Calculated properties

crystal & symmetry & case & method & remark & result & experiment \\
\hline
Pb4Se3Te & P4/mmm & (110) surface, 6.2 Å film & HSE06 & - & calculated direct band gap 1.673 eV & - \\
ordered Ba$_{0.5}$Sr$_{0.5}$PdPb$_{3}$ & Amm2, No. 38 & - & HSE06 & - & volume per atom 29.6 Å³ per atom & - \\
calcium zirconium tin nitride (Ca$_{2}$ZrSnN$_{4}$) & P2/m, No. 10 & neutral missing Ca atom (v$_{Ca}$) (site 1 of 2), 32-atom cell & r2SCAN & doubtful: the moment doesn't fit the electron count, so bands are partly filled on this k-mesh & calculated widest gap in the density of states around E$_{F}$ 1.600 eV; calculated occupied-unoccupied gap 0.000 eV & - \\
rock-salt SrO & Fm$\bar{3}$m, No. 225 & Er dopant on a Sr site (Er$_{Sr}$), 25% Er & r2SCAN+SOC & doubtful & net magnetic moment of the simulation cell (spin only) 2.624 μB; largest on-site spin moment 2.438 μB; maximum on-site orbital magnetic moment (absolute value) 1.211 μB & - \\
intermetallic LaYPd$_{2}$In$_{4}$ & Amm2, No. 38 & (010) slab, 11.4 Å film & WC & doubtful: it includes the strain energy of another functional's geometry & γ$_{surf}$ 1.23 J/m^2 & - \\
cesium potassium palladium hydride (CsKPdH$_{4}$) & I$\bar{4}$m2, No. 119 & Rb dopant on a Cs site (Rb$_{Cs}$), 1 in 4 & HSE06 & - & calculated widest gap in the density of states around E$_{F}$ 3.657 eV; calculated occupied-unoccupied gap 3.657 eV & - \\
intermetallic PdAl$_{3}$ & Pnma, No. 62 & (100) slab, 16.8 Å film & PBEsol & - & work function φ 4.26 eV & - \\
Nb$_{3}$Sb$_{2}$Te$_{5}$ & I$\bar{4}$3m, No. 217 & - & DD-RSH-CAM & - & calculated widest gap in the density of states around E$_{F}$ 1.133 eV; calculated occupied-unoccupied gap 1.133 eV & - \\
ordered HgSe$_{0.5}$Te$_{0.5}$ & Pmn2$_{1}$, No. 31 & (110) slab, 12.0 Å film & LAK & - & electron affinity 4.11 eV & - \\
intermetallic OsRu$_{2}$Pd$_{4}$ & C2/m, No. 12 & - & LDA & - & electronic density of states near the Fermi level (within about 0.4 eV) 1.148 states/eV per atom & - \\
nickel cobalt telluride (NiCo$_{2}$Te$_{4}$) & I4$_{1}$/amd, No. 141 & neutral antisite Ni on the Co sublattice (Ni$_{Co}$), 28-atom cell & revTPSS & - & electronic density of states near the Fermi level (within about 0.4 eV) 0.425 states/eV per atom & - \\
ordered BaIrSn$_{0.5}$Si$_{0.5}$ & P4mm, No. 99 & - & HSE12s & - & electronic density of states near the Fermi level (within about 0.4 eV) 0.496 states/eV per atom & - \\
tungsten titanium carbide (WTiC$_{2}$) & P31m, No. 157 & - & BEEF-vdW & - & electronic density of states near the Fermi level (within about 0.4 eV) 0.459 states/eV per atom & - \\
ordered AgCl$_{0.5}$Br$_{0.5}$ & I$\bar{4}$2d, No. 122 & - & HSE06 & - & calculated direct band gap 2.409 eV & - \\
intermetallic AuAg$_{8}$ & I4/mmm, No. 139 & (110) slab, 6.1 Å film & r2SCAN & - & work function φ 4.24 eV & - \\
calcium chromium fluoride (CaCrF$_{5}$) & C2/c, No. 15 & Lu dopant on a Ca site (Lu$_{Ca}$), 1 in 4 & PBEsol & - & net magnetic moment of the simulation cell (spin only) 13 μB; largest on-site spin moment 2.699 μB & - \\
intermetallic RhAg$_{7}$ & Fm$\bar{3}$m, No. 225 & - & HISS & - & electronic density of states near the Fermi level (within about 0.4 eV) 0.281 states/eV per atom & - \\
Sr$_{3}$CoC$_{3}$N$_{3}$ & P6$_{3}$/m, No. 176 & (0001) slab, 8.0 Å film & r2SCAN & - & electron affinity 1.67 eV & - \\
nickel indium telluride (Ni$_{5}$InTe) & P4/mmm, No. 123 & I dopant on a Te site (I$_{Te}$), 1 in 4 & OFR2 & - & electronic density of states near the Fermi level (within about 0.4 eV) 0.706 states/eV per atom & - \\
intermetallic V$_{7}$Fe$_{6}$ & R$\bar{3}$m, No. 166 & (10$\bar{1}$1) slab, 8.0 Å film & PBEsol & doubtful & mean NN distance 2.333 Å; distance between the top and bottom atomic planes of the slab 7.321 Å; closest atom–atom distance 2.299 Å & - \\
SiO$_{2}$ & P1, No. 1 & C dopant on an O site (C$_{O}$) (site 3 of 8), 1 in 32 & r2SCAN & doubtful & calculated widest gap in the density of states around E$_{F}$ 3.163 eV & undoped SiO2 (quartz, P3121): band gap = 9.0 eV (approximate) \\
C$_{3}$N & Cmmm, No. 65 & neutral missing N atom (v$_{N}$), 32-atom cell & rVV10 & doubtful: the cell isn't fully relaxed & calculated occupied-unoccupied gap 0.000 eV & - \\
yttrium carbide (Y$_{3}$C$_{2}$) & P$\bar{3}$m1, No. 164 & (11$\bar{2}$0) slab, 3.6 Å film & HSE06 & - & work function φ 2.03 eV & - \\
barium rhenium fluoride (BaReF$_{6}$) & R$\bar{3}$m, No. 166 & - & PBEsol & - & a-axis length 7.462 Å; lattice parameter c 7.331 Å & - \\